DFT results

iridium (space group Fm-3m, no. 225), cleavage along a (111) plane doped with Sn at Ir sites, 1 Sn per 4 primitive in-plane unit cells (planar density 3.91 × 10¹⁴ cm⁻²), electrically neutral cell, fracture plane between layers initially 2.22 Å apart by r2SCAN → energy per unit area to pull the two half-crystals rigidly apart by 0.25 Å 0.477 J m⁻², energy per unit area to pull the two half-crystals rigidly apart by 0.45 Å 1.166 J m⁻², energy per unit area to pull the two half-crystals rigidly apart by 0.65 Å 1.856 J m⁻², energy per unit area to pull the two half-crystals rigidly apart by 0.9 Å 2.579 J m⁻², energy per unit area to pull the two half-crystals rigidly apart by 1.4 Å 3.509 J m⁻², energy per unit area to pull the two half-crystals rigidly apart by 2.2 Å 4.104 J m⁻²